Simulation summary

Within r2SCAN+rVV10, Pt(111)/ZnTe(110), fit 2 is found to have a minimum atom–atom distance between film and substrate of 2.47 angstrom and an interfacial dipole energy of 1.49 eV.
P63/mmc Ta2AlC(0001) on P63/mmc MoSe2(0001) was studied in r2SCAN+rVV10, where its minimum atom–atom distance between film and substrate equals 2.63 angstrom and its interfacial dipole energy equals 0.689 eV.
hexagonal Co(0001)/BaMg2P2(10-11) was studied in r2SCAN+rVV10, where its minimum atom–atom distance between film and substrate equals 2.39 angstrom and its interfacial dipole energy equals 2.74 eV.
P63/mmc Mo2GaC(0001) on Ibam SiS2(100) was studied in r2SCAN+rVV10, where its minimum atom–atom distance between film and substrate equals 2.35 angstrom and its interfacial dipole energy equals -0.538 eV.
Ta2AlC(0001)/YNbO4(010) was studied in r2SCAN+rVV10, where its minimum atom–atom distance between film and substrate equals 2.04 angstrom and its interfacial dipole energy equals 1.11 eV.
Within r2SCAN+rVV10, NiS(02-21)/t-ZrO2(001) is found to have a minimum atom–atom distance between film and substrate of 1.89 angstrom and an interfacial dipole energy of 0.467 eV.
Within r2SCAN+rVV10, Pm-3m RuAl(110) on I41/amd TiO2(101) is found to have a minimum atom–atom distance between film and substrate of 1.84 angstrom and an interfacial dipole energy of -0.358 eV.
Ti3AlN(110)/Sc2Te3(001) was studied in r2SCAN+rVV10, where its minimum atom–atom distance between film and substrate equals 2.76 angstrom and its interfacial dipole energy equals -1.12 eV.
Within r2SCAN+rVV10, TaB2(10-11)/t-HfO2(100) is found to have a minimum atom–atom distance between film and substrate of 2.04 angstrom and an interfacial dipole energy of 1.52 eV.
Within r2SCAN+rVV10, In(110)/KPrTe2(0001), fit 3 is found to have a minimum atom–atom distance between film and substrate of 3.13 angstrom and an interfacial dipole energy of 2.85 eV.
Within r2SCAN+rVV10, TaO2(100)/Nb2O5(100) is found to have a minimum atom–atom distance between film and substrate of 2.00 angstrom and an interfacial dipole energy of -0.261 eV.
Au(111)/monoclinic BiVO4(110) was studied in r2SCAN+rVV10, where its minimum atom–atom distance between film and substrate equals 2.40 angstrom and its interfacial dipole energy equals 0.662 eV.